Compound & Symmetry & Theory & Constant-volume specific heat (Cv, 298 K) [J g⁻¹ K⁻¹] \\
\hline
S4 Si1 Tl4 & Cc & r2SCAN+rVV10 & 0.213 \\
La2CrO2Se2 & P-1 & r²SCAN & 0.302 \\
C2H4O2 & Pna21 & r2SCAN+rVV10 & 1.30 \\
zinc rhodium oxide spinel & - & r²SCAN & 0.385 \\
Ba5Sm8Mn4O21 & I4/m & r2SCAN+U & 0.332 \\
Mg1 P4 Si2 Zn1 & I$\bar{4}$ & r²SCAN & 0.615 \\
Cu1 O8 S2 Sr1 & P$\bar{1}$ & r²SCAN & 0.577 \\
La1 O2 Te1 Y1 & I4mm & r²SCAN & 0.281 \\
Ni1 O6 Sr3 Zn1 & R$\bar{3}$c & r2SCAN+U & 0.464 \\
Cu1 Ga1 Se4 Sn1 & I$\bar{4}$ & r2SCAN+rVV10 & 0.292 \\
half-Heusler ZrNiGe & F$\bar{4}$3m & r²SCAN & 0.311 \\
indium phosphide & - & r2SCAN+rVV10 & 0.308 \\
Ce1 K3 Se6 Y2 & C2/m & r2SCAN+rVV10 & 0.318 \\
Ba1 Fe1 O8 S2 & P$\bar{1}$ & r2SCAN+U & 0.518 \\
stannite-type copper magnesium tin sulfide & - & r²SCAN & 0.454 \\
Ba4 S3 Te1 & Cmmm & r2SCAN+rVV10 & 0.250 \\